Simulation summary

compound, space group, case, functional, remark, "SHR in charge state -1, from the geometry of charge state -2", effective vibrational energy ħΩ of the charge -1 state along the -1/-2 configuration coordinate [meV], "SHR in charge state -2, from the geometry of charge state -1", effective vibrational energy ħΩ of the charge -2 state along the -1/-2 configuration coordinate [meV], free-to-bound emission linewidth at 0 K (hole capture in charge state -2) [eV]
alpha-quartz SiO2, P3221, "interstitial H next to interstitial H, net spin 1 μB at charge -1 and 0 μB at charge -2", DFT-HSE06, one charge is never the lowest (negative U); the pair isn't bound at some charges; one vibration describes it poorly; such values missed their lab check, 67, 32, 50, 49, 0.61